Simulation summary

Formula  Case  Method  Remark  Result
amorphous As2Se3  reaction As-Se + HF → As-F + H-Se of one molecule with one As-Se bond, at one 2.41 Å bond picked for a low transition state, with the attacked As bonded to 3 Se, and the leaving Se to 2 As at an angle of 89° to the bond, at the transition state  r2SCAN+rVV10  a learned potential made the glass  imaginary wavenumber ν̃‡ with the spectator glass atoms fixed 342 1/cm; As–Se distance for the scissile bond (attacked to departing atom) 4.00 angstrom; As–F distance (attacked atom to the molecule's F) 2.11 angstrom; F–H distance (F from the molecule, H the transferred atom) 1.22 angstrom; Se(leaving)–H(transferred) distance 1.67 angstrom
a-GeSe  reaction Ge-Se + H2 → Ge-H + H-Se of one molecule with one Ge-Se bond, one 2.52 Å bond taken as typical, in a 109° Ge–Se–Ge linkage with 3 Se on the attacked Ge and 2 Ge on the leaving-group Se, on reaching the transition state  r2SCAN+rVV10  a learned potential made the glass; the attacked bond doesn't fully break  imaginary wavenumber ν̃‡ with the spectator glass atoms fixed 872 1/cm; Ge–Se distance for the scissile bond (attacked to departing atom) 2.83 angstrom; internuclear distance r between the target germanium and the molecule's hydrogen atom that attacks it 1.66 angstrom; attacking hydrogen–transferred hydrogen separation 1.26 angstrom; Se(leaving)–H(transferred) distance 1.65 angstrom
a-Hf2Si2O5N2  reaction Hf-N + H2 → Hf-H + H-N of one molecule with one Hf-N bond, at one 2.05 Å bond picked for a low product, with the attacked Hf bonded to 3 N and 3 O, and the leaving N to 1 Si and 2 Hf at angles of 116° and 130° to the bond, at the transition state  r2SCAN+rVV10  a learned potential made the glass; the attacked bond doesn't fully break  imaginary wavenumber ν̃‡ with the spectator glass atoms fixed 390 1/cm; Hf–N distance for the scissile bond (attacked to departing atom) 2.15 angstrom; internuclear distance r between the target hafnium and the molecule's hydrogen atom that attacks it 2.18 angstrom; attacking hydrogen–transferred hydrogen separation 0.88 angstrom; N(leaving)–H(transferred) distance 1.53 angstrom
BPSG oxide with atomic ratios B/Si = 3/14 and P/Si = 2/14 (simulation cell Si28B6P4O75)  reaction Si-O + H2S → Si-SH + H-O of one molecule with one Si-O bond, at one 1.6 Å bond picked for a low product, with the attacked Si bonded to 4 O, and the leaving O to 1 B and 1 Si at an angle of 140° to the bond, at the transition state  r2SCAN+rVV10  the glass is a bond-switching model  imaginary wavenumber ν̃‡ with the spectator glass atoms fixed 343 1/cm; Si–O distance for the scissile bond (attacked to departing atom) 1.86 angstrom; Si–S distance (attacked atom to the molecule's S) 2.55 angstrom; S–H distance (S from the molecule, H the transferred atom) 1.66 angstrom; O(leaving)–H(transferred) distance 1.14 angstrom